Simulation summary

Ag, treated as non-magnetic by r2SCAN+rVV10 => calculated density 10.58 g/cm^3, cohesive energy (E$_{coh}$) 3.17 eV/atom, D(E$_F$) 0.255 per eV per atom; vs observed: Ag (Fm-3m): density 10.5 g/cm³ (bulk); Ag (fcc, Fm-3m): cohesive energy 3 eV per atom
HfSc$_2$N$_3$ (C2/m) by r²SCAN => calculated density 7.52 g/cm^3, formation energy with respect to competing phases -3 meV per atom, cohesive energy (E$_{coh}$) 6.96 eV/atom, D(E$_F$) 0.17 per eV per atom
HgLa$_3$O$_2$ (P$\bar{3}$m1) by r²SCAN => calculated density 8.22 g/cm^3, formation energy with respect to competing phases 152 meV per atom, cohesive energy (E$_{coh}$) 5.09 eV/atom, D(E$_F$) 0.50 per eV per atom
Au$_2$Mg$_9$Ca (I4$_1$/amd) by r²SCAN => calculated density 4.07 g/cm^3, formation energy with respect to competing phases 39 meV per atom, cohesive energy (E$_{coh}$) 2.31 eV/atom, D(E$_F$) 0.44 per eV per atom
Ge$_5$Se$_6$ (C2/m) by r²SCAN => calculated density 5.54 g/cm^3, formation energy with respect to competing phases 113 meV per atom, cohesive energy (E$_{coh}$) 3.29 eV/atom, D(E$_F$) 0.38 per eV per atom
Al$_3$BaSi (I4mm) by r²SCAN => calculated density 3.64 g/cm^3, formation energy with respect to competing phases 48 meV per atom, cohesive energy (E$_{coh}$) 3.77 eV/atom, D(E$_F$) 0.31 per eV per atom
tetragonal AgCu2AsTe4 (I-42m, #121) by r²SCAN => calculated density 6.08 g/cm^3, formation energy with respect to competing phases 15 meV per atom, cohesive energy (E$_{coh}$) 2.88 eV/atom, D(E$_F$) 0.17 per eV per atom
Li2SiO3 (Cmc21) by r2SCAN+rVV10 => calculated density 2.58 g/cm^3, formation energy with respect to competing phases -45 meV per atom, cohesive energy (E$_{coh}$) 5.52 eV/atom; vs observed: density 2.52 g/cm³ (298 K)
AlPdLu (Imma) by r²SCAN => calculated density 9.40 g/cm^3, formation energy with respect to competing phases 58 meV per atom, cohesive energy (E$_{coh}$) 4.85 eV/atom, D(E$_F$) 0.49 per eV per atom
Y$_6$C$_2$N (C2/m), treated as non-magnetic by r²SCAN => calculated density 4.72 g/cm^3, cohesive energy (E$_{coh}$) 5.66 eV/atom, D(E$_F$) 0.667 per eV per atom
MgZnSn2As4 (I-4) by r2SCAN+rVV10 => calculated density 4.98 g/cm^3, formation energy with respect to competing phases 8 meV per atom, cohesive energy (E$_{coh}$) 3.15 eV/atom
gupeiite (Fe$_3$Si) by r²SCAN => calculated density 7.34 g/cm^3, formation energy with respect to competing phases 15 meV per atom, cohesive energy (E$_{coh}$) 4.87 eV/atom, D(E$_F$) 0.69 per eV per atom; vs observed: density 7.24 g/cm³ (X-ray)